Simulation summary

| formula | space group | case | functional | calculated direct gap E$_g$,dir [eV] |
|---|---|---|---|---|
| trigonal C$_6$Si$_5$Sn | P3m1 | (0001) in-plane biaxial strain of +2.4% | GW (G₀W₀@PBEsol) | 3.432 |